Computed values

slab model of the antipolar orthorhombic Pbca Hf0.5Zr0.5O2 (100) surface (free-standing, 6 cation layers), Miller indices referred to a 10.0 × 5.2 × 5.1 Å cell, alternating Hf and Zr planes, under -1.5% biaxial strain, clean surfaces / r2SCAN+rVV10 (remark: not checked against measurements) / in-plane stress along the cell's 4.99 Å edge (of the equally strained bulk crystal, positive if tensile) -6.38 GPa / in-plane stress perpendicular to the cell's 4.99 Å edge (of the equally strained bulk crystal, positive if tensile) -7.01 GPa / in-plane shear stress magnitude along the cell's 4.99 Å edge (of the equally strained bulk crystal) 0.01 GPa / surface stress along the cell's 4.99 Å edge (positive if tensile) 1.13 N/m / surface stress perpendicular to the cell's 4.99 Å edge (positive if tensile) 3.33 N/m / magnitude of the shear surface stress along the cell's 4.99 Å edge 1.91 N/m
a free-standing (101) film of 8 cation layers cut from polar orthorhombic (Pca21) ZrO2, polar axis c, at -1.5% biaxial strain, with 1 × (OH⁻ added on the positive face and H⁺ added on the negative face) per 36 Å² cell / r2SCAN+rVV10 (remark: not checked against measurements) / in-plane stress along the cell's 4.99 Å edge (of the equally strained bulk crystal, positive if tensile) -6.26 GPa / in-plane stress perpendicular to the cell's 4.99 Å edge (of the equally strained bulk crystal, positive if tensile) -5.62 GPa / in-plane shear stress magnitude along the cell's 4.99 Å edge (of the equally strained bulk crystal) 0.06 GPa / surface stress along the cell's 4.99 Å edge (positive if tensile) 1.19 N/m / surface stress perpendicular to the cell's 4.99 Å edge (positive if tensile) 5.18 N/m / magnitude of the shear surface stress along the cell's 4.99 Å edge 1.30 N/m